Calculations on gaseous SePhCl (name: chloro(phenyl)selenium) with ωB97M-V//ωB97X-D3(BJ) yield a Se 4p character of the added electron's orbital in the geometry-optimised anion of 64 %, a Cl 3p character of the added electron's orbital in the geometry-optimised anion of 29 % and an RMS orbital radius of the additional electron in the relaxed negative ion of 2.0 Å.